Q: What does DFT-r2SCAN give for wurtzite InAs (space group P63mc)?
A: The bulk modulus is 57 GPa.
As measured, InAs (phase not stated) has a bulk modulus of 57.9 GPa (293 K, from single-crystal elastic constants).

Task: estimate the MACE-MPA-0 (machine-learned potential) result for CSi2O6 (space group C2).
Answer: bulk modulus 90 GPa

Task: estimate the PET-MAD-S 1.6 (machine-learned potential) result for AlB4As5 (space group R3m).
Answer: bulk modulus 109 GPa

Task: estimate the PBE+D3(BJ) result for ZnCdAsI (space group P3m1).
Answer: bulk modulus 31 GPa

Q: What does MACE-MPA-0 (machine-learned potential) give for Ru2MnSn (space group Fm-3m) (remark: not the ground state)?
A: The bulk modulus is 206 GPa.

Q: What does DFT-PBEsol give for Ga2PSb (space group P-4m2) (on the lattice of In2PSb)?
A: The bulk modulus is 19 GPa.

Q: What does MACE-MPA-0 (machine-learned potential) give for CoMnOS (space group Cm) (remark: doubtful: it relaxed to a cell whose proportions differ from the given one's by over 8%)?
A: The bulk modulus is 88 GPa.

Task: estimate the GFN1-xTB (tight binding) result for In2PAs (space group R3m).
Answer: bulk modulus 60 GPa

Task: estimate the PET-MAD-S 1.6 (machine-learned potential) result for bcc Bi.
Answer: bulk modulus 56 GPa
Experimentally, Bi (R-3m) has a bulk modulus of 31.5 GPa (300 K).

Q: What does DFT-PBE give for scheelite-type ReNaO4?
A: The bulk modulus is 23 GPa.

Task: estimate the DFT-PBE result for Ga3Y (space group Pm-3m).
Answer: bulk modulus 66 GPa

Q: What does DFT-r2SCAN give for lonsdaleite (C)?
A: The bulk modulus is 451 GPa.
Experiment gives C (diamond, Fd-3m) a bulk modulus of 443 GPa (298 K).

Task: estimate the PET-OMAD-S+D3(BJ) (machine-learned potential) result for In2SeS (space group P-6m2).
Answer: bulk modulus 38 GPa

Task: estimate the MACE-MPA-0 (machine-learned potential) result for cubic BaZrO3 (space group Pm-3m).
Answer: bulk modulus 150 GPa

Q: What does BLYP give for GaPO4 (space group I-4)?
A: The bulk modulus is 27 GPa.

Q: What does DFT-r2SCAN give for AlIn2P3 (space group P3m1)?
A: The bulk modulus is 74 GPa.

Task: estimate the DFT (LDA) result for coccinite (HgI2).
Answer: bulk modulus 18 GPa
Experimentally, it has a bulk modulus of 15.08 GPa (tetragonal, 293 K, adiabatic, Hill average from single-crystal constants, ultrasonic pulse).

Q: What does DFT-PBE give for Ca3P4 (space group Fdd2)?
A: The bulk modulus is 49 GPa.

Q: What does PET-OMat-S (machine-learned potential) give for NiSnP2O8 (space group C2/m)?
A: The bulk modulus is 84 GPa.

Q: What does DFT-PBEsol give for Cu3Au-type Pt3Sc?
A: The bulk modulus is 228 GPa.

Q: What does MACE-MPA-0 (machine-learned potential) give for Bi2LiNaO6 (space group R3)?
A: The bulk modulus is 44 GPa.

Q: What does DFT-PBEsol give for Al2GaSb2As (space group P3m1)?
A: The bulk modulus is 56 GPa.

Q: What does rev-vdW-DF2 give for Al2TeSe (space group P63mc)?
A: The bulk modulus is 27 GPa.

Task: estimate the DFT-PBEsol result for CdPbTe2 (space group Pmn21).
Answer: bulk modulus 15 GPa

Q: What does MACE-MPA-0 (machine-learned potential) give for kappa-Co3AlC?
A: The bulk modulus is 217 GPa.

Q: What does PET-MAD-S 1.6 (machine-learned potential) give for NbTa4C5 (space group P-6m2) (on the lattice of Ta4NbN5)?
A: The bulk modulus is 284 GPa.

Q: What does GFN1-xTB (tight binding) give for Al8P3NAs4 (space group R3m)?
A: The bulk modulus is 69 GPa.

Task: estimate the DFT-r2SCAN result for Al (space group Fm-3m).
Answer: bulk modulus 93 GPa
When Al (Fm-3m) is measured, the bulk modulus is 77 GPa (approximate value).

Q: What does DFT-r2SCAN give for Zr2CB (space group P4/mmm)?
A: The bulk modulus is 193 GPa.

Task: estimate the PBE+D3(BJ) result for BiSe3 (space group P4/mmm).
Answer: bulk modulus 65 GPa

Task: estimate the DFT (LDA) result for diamond-cubic Ge (space group Fd-3m).
Answer: bulk modulus 73 GPa
As measured, it has a bulk modulus of 75.8 GPa.

Task: estimate the Tersoff (force field) result for Ge7Si3 (space group R3m).
Answer: bulk modulus 82 GPa